{"formula": "triclinic NaHg11Zn5RuO18", "sg": "P1, triclinic", "xc": "r2SCAN", "enthalpy of formation [eV/atom]": -0.73}
{"formula": "cubic Mn2Ge3O8", "sg": "P4_332, cubic", "xc": "HSE06", "mean atomic volume [A^3/atom]": 11.3}